Calculated properties

crystal & system & method & remark & piezoelectric constant e31 [C/m²] & piezoelectric constant e32 [C/m²] & piezoelectric constant e15 [C/m²] & piezoelectric constant e24 [C/m²] \\
\hline
Pca21-phase Hf$_{0.5}$Zr$_{0.5}$O$_{2}$ doped with 6.25% Gd and 3.12% Ge (cation-site basis) and containing 1.56% compensating O vacancies (O-site basis) & zero stress, single Zr$_{15}$Hf$_{14}$Gd$_{2}$GeO$_{63}$ SQS, single domain, axis 1 ∥ long axis, axis 3 ∥ P (fluorite reference) & r²SCAN & not checked against measurements & -1.35 & -1.34 & -0.06 & 0.74 \\